Calculations on a Ga atom (neighbours O at 1.80, 1.82 and 1.85 Å; nearest metal In at 2.99 Å; 2.03 Å from the defect) at an O vacancy (charge +1; the missing O was bonded to 3 In and 1 Ga; nearest metals In at 1.7 Å, Ga at 2.0 Å, In at 2.5 Å, In at 2.5 Å and Zn at 3.3 Å) in low-density amorphous structure of InGaZnO4 at 5.53 grams per cubic centimetre with LAK on r2SCAN geometries (remark: a learned potential made the glass; this form is never the stable one in HSE06) yield a s-orbital spin population in the atom's PAW sphere of 0.035 electrons, a l = 1 projected spin population in the atom's PAW augmentation sphere of 0.061 electrons and a d-orbital spin population in the atom's PAW sphere of 0.015 electrons.